DFT results

polar orthorhombic ZrO2 whose cation sites are 3.12% La and 3.12% Al, with 1.56% of the O sites vacant to compensate, stress-free, one quasi-random Zr30LaAlO63 cell, uniform polarization reversal with the polar and spacer layers swapping roles / r2SCAN+rVV10 (remark: not checked against measurements) / relative energy of the reversed state (initial state = 0, dopants not redistributed) 17.3 meV per formula unit / c-axis spontaneous polarization, half the polarization change on switching 47.5 μC/cm²